Simulation summary

At the RPBE ΔSCF on r²SCAN+rVV10 geometries level, an O atom (bonded to O, and to 2 Cu of the surface; one of 2 alike) of intact adsorbed O2 on clean (100) surface of copper (adsorbate coverage of 0.99 per nm²) shows an O 1s binding energy (referenced to the Fermi level, calibrated to one measured line) of 530.49 eV.
According to HSE06 + transition-state theory with r²SCAN prefactors, interstitial oxygen in amorphous indium gallium zinc oxide (In:Ga:Zn = 5:1:3) (site average) (remark: a learned potential made the glass; not checked against measurements; it may sooner change its charge at most sites; a lower hop is often missed) has a lg of the lowest-barrier O-O bond exchange rate to another O pair in s⁻¹, charge 0, at 100 °C of -6.2, a lg of the lowest-barrier O-O bond exchange rate to another O pair in s⁻¹, charge 0, at 250 °C of -0.7 and a lg of the lowest-barrier O-O bond exchange rate to another O pair in s⁻¹, charge 0, at 400 °C of 2.3.
According to optB88-vdW//rev-vdW-DF2, the reaction Al(acac)Cl* → Al(acac)* + Cl* on Al-terminated NiAl(100) (acac: acetylacetonate) (remark: the same calculation in rev-vdW-DF2 missed its lab check; an earlier saddle may be higher) has an energy barrier for the surface reaction from the adsorbed initial state of 0.67 eV.
At the harmonic transition-state theory on RPBE//rev-vdW-DF2 level, the reaction Ti(CH3)2Cp2* → Ti(CH3)2(Cp)* + (Cp)* on N/Ti-terminated TiN(100) (remark: DFT didn't follow the whole path; the reactant is unbound in this method, so this means little) shows a decadic logarithm of the forward rate coefficient in s⁻¹ at 200 °C of -2.9, a decadic logarithm of the forward rate coefficient in s⁻¹ at 300 °C of -0.2 and a decadic logarithm of the forward rate coefficient in s⁻¹ at 400 °C of 1.8.